| Formula | Theory | d(Ti–Cl) of the new bond in the first product [Å] | First-product Mayer bond order for the newly created Ti–Cl bond | q_Hirshfeld(Ti) in product 1 [e] | Distance between the newly bonded B and F atoms in the second product [Å] | Mayer bond order of the new B-F bond in the second product | Hirshfeld charge of the boron atom in the second product [e] |
|---|---|---|---|---|---|---|---|
| metathesis reaction TiF4 + BCl3 → TiClF3 + BCl2F in the gas phase | ωB97X-D3(BJ) | 2.17 | 1.12 | 0.74 | 1.32 | 1.27 | 0.25 |